Simulation summary

formula; symmetry; case; functional; mean velocity of electrons over their first 50 nm at 47 kV/cm [10⁷ cm/s]; electron mobility along the field by Monte Carlo [cm²/(V s)]
AgCuCdSnS4; I-4, tetragonal; bands: hse06, direction: fastest, kelvin: 300, field: 47, length: 50; ensemble Monte Carlo (on r²SCAN's valleys corrected by HSE06); 2.19; 1300